First-principles data

C [Fd-3m], V_C-O_C associate, μ_tot(q = -1) = 3 μB, μ_tot(q = -2) = 2 μB | DD-r2SCAN (remark: the spin is unsure) | mass-weighted lattice relaxation ΔQ between the -1 and -2 charge states 0.70 amu^½ Å | maximum atomic displacement between charge states -1 and -2 0.16 Å
anatase TiO2 [I41/amd], N_O center, overall spin moment 2 μB when the defect charge is +3, 1 μB when it is +2, metastable arrangement when it is +3 | hybrid DFT (HSE06) (remark: one charge is never the lowest (negative U)) | mass-weighted lattice relaxation ΔQ between the +3 and +2 charge states 4.93 amu^½ Å | maximum atomic displacement between charge states +3 and +2 0.81 Å